crystal & symmetry & system & theory & result \\
\hline
Sb$_{2}$SeTe$_{2}$ & R3m & nanosheet, 2-layer slab & PBE+D3(BJ) & mean distance to the nearest neighbour 2.951 Å; height between the outermost atoms 17.04 Å; mean spacing of the layers 9.787 Å \\
H4CdZnO4 & P2/m & sheet, 1 layer & rev-vdW-DF2 & cleavage energy 0.48 J/m² \\
(11$\bar{2}$0) CuPt-ordered GaAlAs$_{2}$ surface & R3m & 10.0 Å slab & PBEsol & surface energy 0.77 J/m² \\
1T-HfSe2 & P-3m1 & sheet, 4 layers & HSE06@PBE & electron affinity 4.73 eV \\